First-principles data

crystal & space group & system & theory & remark & formation energy [eV] \\
\hline
indium gallium aluminum oxide (InGa2AlO6) & Cm & neutral V_{O} (next to 1 Al, 2 Ga and 1 In), 30-atom cell, from the pure elements & r2SCAN+D4 & doubtful: it includes the strain energy of another functional's geometry & 4.18 \\
Ti3Co4Al5 intermetallic & Pm & neutral V_{Al} (site 2 of 5), 24-atom cell, from the pure elements & DFT (r2SCAN) & - & 1.93 \\
Ge5SiN8 & I-4 & neutral N vacancy (next to 2 Ge and 1 Si), 28-atom cell, from the pure elements & DFT (PBE) & doubtful: it includes the strain energy of another functional's geometry & 3.15 \\
AuCrS2 & R-3m & neutral C interstitial, 32-atom cell, from the pure elements & PET-OMat-S (machine-learned potential) & - & 3.69 \\
IGZO & R3m & neutral V_{O} (next to 1 Ga and 3 In), 28-atom cell, from the pure elements & DFT (PBE) & - & 4.12 \\
lutetium indium nitride (Lu3In2N5) & C2/m & neutral V_{N} (site 1 of 3), 30-atom cell, from the pure elements & PET-OMAD-S (machine-learned potential) & - & 1.63 \\
Al2PAs & P3m1 & neutral P-on-As antisite, 36-atom cell, from the pure elements & AM05 & doubtful: it includes the strain energy of another functional's geometry & -0.23 \\
W2MoN3 & P-6m2 & neutral Mo vacancy, 24-atom cell, from the pure elements & DFT-LDA & - & -0.64 \\
NiAl4 & R-3m & neutral Al vacancy (3-fold site), 35-atom cell, Al-rich & DFT (PBE) & - & 1.49 \\
Hf4SSe6Te & Pm & neutral V_{Se} (site 1 of 6), 24-atom cell, from the pure elements & DFT-LDA & doubtful: it includes the strain energy of another functional's geometry & 4.02 \\
trigonal Te & P3121 & neutral H interstitial, 27-atom cell, from the pure elements & PET-OMat-S+D3(BJ) (machine-learned potential) & - & 0.88 \\
cubic Ca3PCl3 & - & neutral V_{Ca}, 28-atom cell, from the pure elements & DFT (PBE) & - & 5.14 \\
scandium gallium aluminum nitride (ScGaAl2N4) & Pm & neutral H_{i}, under +3% of biaxial strain in the (010) plane ({11-20} on the underlying hexagonal axes), 32-atom cell, from the pure elements & DFT (PBE) & doubtful: it includes the strain energy of another functional's geometry & 1.87 \\
A-type yttria & P-3m1 & neutral V_{O} (6-fold site), 30-atom cell, Y-rich & DFT-LDA & doubtful: it includes the strain energy of another functional's geometry & 0.16 \\
MnPd & Pm-3m & neutral Mn vacancy, 32-atom cell, Mn-rich & PET-OMat-S (machine-learned potential) & - & 0.92 \\
BaSr3F8 & Pm-3m & neutral Ba interstitial, 24-atom cell, from the pure elements & DFT (PBE) & - & 4.80 \\